Y3Al3Si2 (Cmcm) by DFT-r2SCAN → Y 4d electron count per atom (filled states) 2.2, centre of gravity of the occupied Y 4d states with respect to the Fermi energy -2.09 eV, Al 3p electron count per atom (filled states) 2.2, centre of gravity of the occupied Al 3p states with respect to the Fermi energy -3.07 eV, Si 3p electron count per atom (filled states) 3.1, centre of gravity of the occupied Si 3p states with respect to the Fermi energy -3.30 eV
FePd3 (Imm2) by DFT-r2SCAN → width of the energy range where the principal components of Re ε differ in sign 0.00 eV, absorptive part ε_2 of the interband dielectric function averaged from 800 to 2500 nm 40
Li₂Sc(HPO₄)(PO₄) (P2₁, No. 4) by DFT-r2SCAN → average net Bader charge per Li atom 0.91 e, average net Bader charge per Sc atom 2.21 e, average net Bader charge per H atom 0.69 e, average net Bader charge per P atom 3.89 e, average net Bader charge per O atom -1.56 e
BaNbS3 (P63/mmc) by DFT-r2SCAN → density of states at the Fermi level 0.27 per eV per atom
BaCdAsI (R-3m) by r2SCAN+rVV10 → hull distance 72 meV/atom, atomisation energy per atom 3.23 eV atom⁻¹, density 5.36 g cm⁻³, formation energy with SOC -1.209 eV atom⁻¹
ScZn2Al (Ama2) by DFT-r2SCAN → reflectivity at 450 nm 56 %, reflectivity at 550 nm 58 %, reflectivity at 633 nm 60 %, reflectivity at 650 nm 60 %
Na₃Ce₂YSe₆ (C2/m, No. 12) by r2SCAN+rVV10 → volume 26.7 Å³ per atom
C12H8AgN2O4 (P21/c) by r2SCAN+rVV10 → average electron effective mass 31.00 m_e